First-principles data

Calculations on Pb9(ClO4)2F16 [R-3] with r2SCAN and r2SCAN+rVV10 yield a highest polar longitudinal optical phonon frequency of 1140 cm⁻¹.
Calculations on holes in the valence band of double perovskite NaLaMgWO6 [C2/m] with HSE06 + spin-orbit coupling yield a Seebeck coefficient S at T = 300 K and doping concentration 1e+18 cm⁻³ of 734 μV/K, a Seebeck coefficient S at T = 300 K and doping concentration 1e+19 cm⁻³ of 536 μV/K, a Seebeck coefficient S at T = 300 K and doping concentration 1e+20 cm⁻³ of 339 μV/K and a Seebeck coefficient S at T = 300 K and doping concentration 1e+21 cm⁻³ of 152 μV/K.
With r2SCAN meta-GGA, we obtain for Hg3(PO4)Cl [P213] (remark: has imaginary modes; without LO-TO splitting) a top zone-centre optical mode of 1039 cm⁻¹.
Calculations on Ni3P [Cmcm] with r2SCAN meta-GGA yield a Drude plasma frequency of 4.1 eV, a r.m.s. band velocity at the Fermi level of 0.42 ×10⁶ m/s, an ω_log of 21 meV, an Allen–Dynes root-mean-square phonon frequency ω2 of 26 meV, an electron-phonon coupling constant λ times mean square phonon energy of 110 meV² and a phonon energy at which the cumulative electron-phonon coupling λ(ω) reaches half its total of 20 meV.
With r2SCAN meta-GGA, we obtain for GeTa(PO4)3 [R3c] (remark: has imaginary modes) an optical permittivity ε_opt of 2.94, a refractive index n of 1.72, an optical anisotropy Δn of 0.032, a reflectance R (hν < Eg) of 0.069, an electronic polarizability of 21.1 Å³ per formula unit and a highest polar longitudinal optical phonon frequency of 1285 cm⁻¹.
Calculations on TaNiS5 [Cmcm] (T/K = 300) with r2SCAN+rVV10 yield a 50% thermal conductivity accumulation frequency of 56 cm⁻¹ and a 90% thermal conductivity accumulation frequency of 141 cm⁻¹.
With r2SCAN meta-GGA, we obtain for CuSnIrS4 [Imma] a Cu a-axis RMS displacement at 298 K of 0.125 Å, a √⟨u_b²⟩ of Cu at 298 K of 0.099 Å, a √⟨u_c²⟩ of Cu at 298 K of 0.108 Å, a Sn a-axis RMS displacement at 298 K of 0.075 Å, a √⟨u_b²⟩ of Sn at 298 K of 0.083 Å and a √⟨u_c²⟩ of Sn at 298 K of 0.074 Å.
With r2SCAN+rVV10 and HSE06, we obtain for Cs2IrOCl5 [Cmcm] a highest polar longitudinal optical phonon frequency of 822 cm⁻¹.
With r2SCAN meta-GGA, we obtain for Y2Si3O3N4 [P-421m] (at 600 K) a third- to second-order force ratio F3/F2 in percent at classical thermal displacements of 17, a percentage contribution of four-phonon processes to the scattering of heat-carrying phonons of 17 and a 100 × κC/(κP + κC) of 37.
With r2SCAN + spin-orbit coupling, we obtain for electrons in MgTi4(PO4)6 [R-3] (remark: The electrons are so heavy that they may hop rather than move in bands, which the calculation assumes) a Seebeck coefficient S at T = 900 K and doping concentration 1e+18 cm⁻³ of -845 μV/K, a Seebeck coefficient S at T = 900 K and doping concentration 1e+19 cm⁻³ of -647 μV/K, a Seebeck coefficient S at T = 900 K and doping concentration 1e+20 cm⁻³ of -448 μV/K and a Seebeck coefficient S at T = 900 K and doping concentration 1e+21 cm⁻³ of -250 μV/K.
Calculations on K2EuF6 [Immm] (T/K = 300) with r2SCAN meta-GGA yield a lattice heat conductivity of 2.1 W m⁻¹ K⁻¹, a κ_lat without phonon-isotope scattering of 2.2 W m⁻¹ K⁻¹, a κL at 100 nm grain size of 1.7 W m⁻¹ K⁻¹, a thermal diffusivity of the lattice of 0.95 mm²/s, an isochoric heat capacity per unit volume of 2.27 MJ/(m³ K) and a specific-heat-weighted anharmonic phonon linewidth in percent of frequency of 5.4.
Calculations on Ba2Ta15O32 [R-3] with r2SCAN meta-GGA (remark: without LO-TO splitting) yield a top zone-centre optical mode of 886 cm⁻¹.
With r2SCAN + spin-orbit coupling, we obtain for negative charge carriers (e⁻) in MgGeO3 ilmenite a Seebeck coefficient S at T = 900 K and doping concentration 1e+18 cm⁻³ of -506 μV/K, a Seebeck coefficient S at T = 900 K and doping concentration 1e+19 cm⁻³ of -310 μV/K and a Seebeck coefficient S at T = 900 K and doping concentration 1e+20 cm⁻³ of -134 μV/K.
Calculations on Sr5Ga2F16 [Ccce] with r2SCAN meta-GGA yield a F_vib including zero-point energy at 50 K of 45 meV/atom, a F_vib including zero-point energy at 100 K of 43 meV/atom, a F_vib including zero-point energy at 200 K of 29 meV/atom, a F_vib including zero-point energy at 298 K of 5 meV/atom, a F_vib including zero-point energy at 600 K of -107 meV/atom and a F_vib including zero-point energy at 1000 K of -314 meV/atom.
With r2SCAN+rVV10, we obtain for BSeF [R3m] (T/K = 600) a 50% thermal conductivity accumulation frequency at 100 nm grain size of 84 cm⁻¹ and a 90% thermal conductivity accumulation frequency at 100 nm grain size of 172 cm⁻¹.
With HSE06 + spin-orbit coupling, we obtain for negative charge carriers (e⁻) in CuPt-ordered GaAlAs2 [R3m] a Seebeck coefficient S at T = 300 K and doping concentration 1e+18 cm⁻³ of -208 μV/K, a Seebeck coefficient S at T = 300 K and doping concentration 1e+19 cm⁻³ of -75 μV/K and a Seebeck coefficient S at T = 300 K and doping concentration 1e+20 cm⁻³ of -83 μV/K.
Calculations on Sr2CoO3Cl [P21/m] with r2SCAN+U yield a nearest-neighbour bond length d(Co–O) of 1.85 Å, a nearest-neighbour bond length d(Sr–O) of 2.47 Å and a nearest-neighbour bond length d(Sr–Cl) of 3.00 Å.
Calculations on Mg2ZnTe3 [Cc] with r2SCAN+rVV10 and r2SCAN (remark: signs depend on the cell's orientation) yield a piezoelectric strain tensor component d31 of 1.1 pC/N, a piezoelectric strain tensor component d32 of 1.2 pC/N, a piezoelectric strain tensor component d33 of -2.4 pC/N and a piezoelectric strain tensor component d35 of -0.3 pC/N.
With r2SCAN meta-GGA, we obtain for FeMo3S4 [P-1] (T/K = 300) a median mean free path of heat carriers of 18 nm, a median heat-carrier speed of 3.0 km/s and a median heat-carrier lifetime of 6.0 ps.
Calculations on Bi2NiZrO6 [P21/c] (T/K = 300) with r2SCAN+U yield a 50% thermal conductivity accumulation frequency at 100 nm grain size of 77 cm⁻¹ and a 90% thermal conductivity accumulation frequency at 100 nm grain size of 246 cm⁻¹.
Calculations on SeS2 [P1] with r2SCAN meta-GGA (remark: signs depend on the cell's orientation) yield a SHG coefficient d12 of -13.4 pm/V, a SHG coefficient d14 of 8.83 pm/V, a SHG coefficient d22 of -8.60 pm/V, a SHG coefficient d23 of 5.61 pm/V, a SHG coefficient d13 of 5.02 pm/V and a SHG coefficient d33 of -4.93 pm/V.
With r2SCAN meta-GGA, we obtain for V4Co5As5 [I-4] a single-axis rms displacement u_rms (V, 0 K) of 0.037 Å, a single-axis rms displacement u_rms (Co, 0 K) of 0.036 Å and a single-axis rms displacement u_rms (As, 0 K) of 0.036 Å.
Calculations on Ta4Rh5Sb5 [I-4] with r2SCAN meta-GGA yield a mean on-site force constant Φii of Ta of 233 N/m, a mean on-site force constant Φii of Rh of 234 N/m and a mean on-site force constant Φii of Sb of 188 N/m.
Calculations on ZnGaCrO4 [Imma] with r2SCAN+U yield a Cr a-axis RMS displacement at 298 K of 0.057 Å, a √⟨u_b²⟩ of Cr at 298 K of 0.055 Å, a √⟨u_c²⟩ of Cr at 298 K of 0.056 Å, an O a-axis RMS displacement at 298 K of 0.066 Å, a √⟨u_b²⟩ of O at 298 K of 0.066 Å and a √⟨u_c²⟩ of O at 298 K of 0.066 Å.
With r2SCAN meta-GGA, we obtain for Ba3In2O6 [I4/mmm] a max. phonon frequency of 640 cm⁻¹, a highest longitudinal-optic mode frequency at the Brillouin zone centre of 618 cm⁻¹, an average phonon frequency ⟨ω⟩ of 235 cm⁻¹, a Debye characteristic temperature from the first moment of the phonon spectrum of 451 K, a largest gap in the vibrational density of states (VDOS) of 0 cm⁻¹ and a zero-point vibrational energy (ZPVE) of 43.7 meV/atom.
Calculations on SmPd2Al3 [P6/mmm] with r2SCAN meta-GGA yield a max. phonon frequency of 444 cm⁻¹, an average phonon frequency ⟨ω⟩ of 185 cm⁻¹, a Debye characteristic temperature from the first moment of the phonon spectrum of 355 K, a largest gap in the vibrational density of states (VDOS) of 29 cm⁻¹, a zero-point vibrational energy (ZPVE) of 34.4 meV/atom and a cv at 298 K of 0.311 kJ/(kg K).
Calculations on IrP2O7 [P-1] with r2SCAN and HSE06 yield a highest polar longitudinal optical phonon frequency of 1233 cm⁻¹.
With r2SCAN+rVV10, we obtain for Ba2GeP2 [P21/c] a P a-axis RMS displacement at 298 K of 0.103 Å, a √⟨u_b²⟩ of P at 298 K of 0.111 Å and a √⟨u_c²⟩ of P at 298 K of 0.099 Å.
Calculations on BiScIrO6 [P-31c] with r2SCAN meta-GGA yield a √⟨u_c²⟩ of O at 298 K of 0.103 Å and a u_rms of O perpendicular to c at 298 K of 0.088 Å.
With r2SCAN meta-GGA, we obtain for BiPtAlO6 [P-31c] (T/K = 600) a median mean free path of heat carriers of 39 nm, a median heat-carrier speed of 3.1 km/s and a median heat-carrier lifetime of 11 ps.
Calculations on electrons in Ba2YInO5 [Cmc21] with r2SCAN + spin-orbit coupling yield a Seebeck coefficient S at T = 900 K and doping concentration 1e+18 cm⁻³ of -529 μV/K, a Seebeck coefficient S at T = 900 K and doping concentration 1e+19 cm⁻³ of -332 μV/K and a Seebeck coefficient S at T = 900 K and doping concentration 1e+20 cm⁻³ of -153 μV/K.
Calculations on MgRuF6 [P-31c] with r2SCAN and HSE06 yield a centre of the most intense infrared absorption band of 545 cm⁻¹, an integrated intensity of the strongest infrared absorption band of 753 km/mol, a total intensity of the IR-active modes of 2659 km/mol and a highest polar longitudinal optical phonon frequency of 698 cm⁻¹.